Calculated properties

Q: What does r²SCAN ΔSCF on r²SCAN+rVV10 geometries give for an O atom (in C2H3O2; bonded to C, and to La of the surface; accepting an H bond from O) of the adsorbed product of the step OH* + AcOH → OAc* + H2O on hydroxylated hexagonal La2O3(0001) with a surface OH concentration of 10.0 × 10¹⁴ cm⁻² (areal coverage of 0.83 per square nanometer) (remark: not checked against measurements; one of several forms of this termination; the surface is metastable, as it has a lower form; the product may have lower forms)?
A: The initial-state term of ΔEB(O 1s) relative to O attached to C in AcOH gas is -0.69 eV.

Task: estimate the r²SCAN+rVV10 result for Ce-doped orthorhombic Pbcn HfO2 with 12.5% of cation sites doped (epitaxial constraint: polar phase (001), biaxial strain -2%, orientation of lowest energy for this phase, 1 SQS, Hf28Ce4O64) (remark: not checked against measurements).
Answer: ΔE vs. polar Pca21 film 28.5 meV per formula unit

Task: estimate the PBEsol result for interfacial Mo in the Ir(111)/Ti-TiN(111) coincidence interface (Ti-terminated TiN) (areal solute density 1/1.02 nm⁻², commensurate 16:13 surface cells, θ = 13.9°, ε(TiN) = 0.8%, 0.8%) (remark: the same calculation in r2SCAN missed its lab check; an idealized interface, with no sites tried inside the TiN; the conductor would break within itself first).
Answer: ΔW_sep per solute atom (Rice-Wang), solute on the Ir fracture surface, negative for embrittlement -0.40 eV

Task: estimate the PBEsol on rescaled r²SCAN geometries result for N interstitial migration in tungsten semicarbide (W2C) (P-31m) (host C pushed off its site and replaced by N in the relaxed initial state) (remark: not checked against measurements; the lowest interstitial has a host atom off its site, which may take a high barrier to reach; in the undisturbed crystal it would dissolve less, bind to vacancies more strongly and perhaps move faster; reaching this path from the most stable site may cost more).
Answer: migration energy for three-dimensional diffusion excluding zero-point energy 2.20 eV and Em for 3D diffusion (incl. r2SCAN ZPE) 2.18 eV

Q: What does RPBE give for a lone Mn adatom at a step of Ir(100) whose edge runs along a close-packed row (remark: the same calculation in r2SCAN+rVV10 missed its lab check on metal adatoms)?
A: The energy change on adsorbing a free atom at the step's foot (negative if bound) is -4.292 eV.

Task: estimate the RPBE//r²SCAN+rVV10 result for the HBr/α-MoO3(010) adsorption system (1.5 molecules nm⁻², initially clean surface) (1.29 nm² supercell) (remark: the slab may be too thin).
Answer: vacuum-level shift ΔE_vac from the unmodified surface, with the slab-interior potential as reference -0.02 eV

Q: What does HSE06 on r²SCAN+rVV10 geometries give for a bilayer of H-MoSeTe (Se-Mo-Te from the bottom) in AbA BcB stacking (sites lettered from the bottom, anions in capitals) (remark: not checked against measurements)?
A: The E_VBM(K) − E_vac (top side) is -4.456 eV, the share of the VBM partial charge density in layer 1 from the bottom is 100 %, the share of the VBM partial charge density in layer 2 from the bottom is 0.00 %, the vacuum-aligned CBM at K (top-side vacuum reference) is -3.373 eV, the CBM weight on layer 1 from the bottom is 0.00 % and the CBM weight on layer 2 from the bottom is 100 %.

Task: estimate the r²SCAN result for an O atom (bonded to 1 Ga and 3 Zn; 3.73 Å from the defect) at an O vacancy (charge +2; the missing O was bonded to 1 Ga and 3 Zn; nearest metals Ga at 1.8 Å, Zn at 2.2 Å, Zn at 2.3 Å, Zn at 2.3 Å and Zn at 3.1 Å) in Ga-Zn-O in the amorphous phase (Ga:Zn at. ratio 1:2) (remark: such values missed their lab check; a learned potential made the glass).
Answer: ¹⁷O C_Q 2.36 MHz and EFG tensor asymmetry 0.64

Task: estimate the RPBE//rev-vdW-DF2 result for the reaction SiH2I2* → SiHI2* + H* on Ni/Si-terminated NiSi(111) precovered with 1.9 Me-amd per nm² (1.54 nm² cell, Me-amd: N,N'-dimethylacetamidinate) (remark: not checked against measurements; a pose with a barely broken bond is lower; an adsorbed state may be short-lived; it may split as it lands; the layer rearranges into a higher form than its reference, and a lower one may exist; the search may have missed a lower arrangement of the layer).
Answer: reaction energy for separately adsorbed reactants and products -1.35 eV

Q: What does r²SCAN on r²SCAN+rVV10 geometries give for a C atom (in a molecule with no bond to the surface; bonded to H, N and 2 C; one of 2 alike) of intact adsorbed SiH3(NiPr2) on InGaZnO4 (amorphous, 6.9 surface OH per nm²) (areal coverage of 0.86 per square nanometer) (remark: one small patch, and a learned potential made the glass; the surface is metastable, as it has a lower form)?
A: The ground-state Bader charge of C is 0.40 e, the Bader charge on C in the core-hole state, including the charge of the hole is -0.74 e, the change in adsorbate Bader electron population from the ground state to the core-hole state (overestimates electron transfer) is 0.09 and the range (max − min) of C 1s shifts over like atoms in the initial-state approximation is 0.07 eV.

Q: What does PBEsol with a finer k-mesh on r²SCAN+rVV10 geometries give for a short-circuited Al(111)/wurtzite Al0.67Sc0.33N(0001)/Al(111) capacitor (8 cation planes thick, ordered alloy with zigzag chains of the rarer cation, fcc Al strained to fit the film, abrupt single-domain model, polarized from bottom to top, with one N vacancy in the layer of cation plane 4 from the bottom, one per 55 Å², neutral cell) (remark: not checked against measurements; an electrode reconstructed)?
A: The uncorrected E_form per vacancy with μ set by N2 at 0 K is 4.49 eV.

Task: estimate the rev-vdW-DF2//r²SCAN+rVV10 result for the etch step (*Ge)(*Si)Ge(OH)2 + H2O(g) → (*Si)Ge(OH)3 + *GeH (H2O breaking the Ge-Ge back bond; once the site has reacted with 1 H2O) on Si0.5Ge0.5(100)-(2×1), with one H on each dimer atom (at the Ge that starts bonded to O at 1.79, O at 1.80, Si at 2.40 and Ge at 2.44 Å, whose 2.44 Å bond breaks, 1.22 nm² cell) (remark: not checked against measurements; one random arrangement of the alloy).
Answer: adsorption energy ΔE_ads of the unreacted species (more negative = more strongly bound) -0.48 eV and product energy minus the sum of the isolated reactant energies 0.35 eV